{"formula": "NiWGe", "sg": "P4/nmm", "xc": "MACE-MPA-0 (machine-learned potential)", "formation energy [eV/atom]": 0.02}
{"formula": "AlB2N2P", "sg": "Cm", "xc": "r²SCAN", "remark": "doubtful: it includes the strain energy of another functional's geometry", "formation energy [eV/atom]": -0.63}
{"formula": "PtPdSi", "sg": "P-62m", "xc": "r2SCAN+rVV10", "remark": "doubtful: it includes the strain energy of another functional's geometry", "formation energy [eV/atom]": -0.74}
{"formula": "Na6CTe", "sg": "P-6m2", "xc": "PET-MAD-S 1.6 (machine-learned potential)", "formation energy [eV/atom]": 0.09}
{"formula": "Al3GaO6", "sg": "R3", "xc": "revPBE", "remark": "doubtful: it includes the strain energy of another functional's geometry", "formation energy [eV/atom]": -2.58}
{"formula": "Mo4HfCN4", "sg": "Imm2", "xc": "LDA", "remark": "doubtful: it includes the strain energy of another functional's geometry", "formation energy [eV/atom]": -0.77}
{"formula": "ZrN", "sg": "P63/mmc", "xc": "PET-OMat-S (machine-learned potential)", "formation energy [eV/atom]": -1.77, "measured": "ZrN (Fm-3m): formation enthalpy = -365.3 kJ/mol (298.15 K)"}
{"formula": "W3NbSe8", "sg": "Pmm2", "xc": "optB88-vdW", "formation energy [eV/atom]": -0.61}
{"formula": "Sn6WTi", "sg": "C2/m", "xc": "PBE", "formation energy [eV/atom]": 0.35}
{"formula": "In3Y3Sc2O12", "sg": "R3", "xc": "PBEsol", "formation energy [eV/atom]": -2.89}
{"formula": "Cd4HgS5", "sg": "I-4", "xc": "PBE", "formation energy [eV/atom]": -0.59}
{"formula": "Cu3Ba2ScO7", "sg": "Pmmm", "xc": "revTPSS", "remark": "doubtful: it includes the strain energy of another functional's geometry", "formation energy [eV/atom]": -1.75}